Computed values

Task: estimate the phonons alone in r2SCAN, at 300 K result for LiLu2Al in Fm-3m.
Answer: mean free path of conduction electrons at 300 K with the r2SCAN meta-GGA 9.6 nm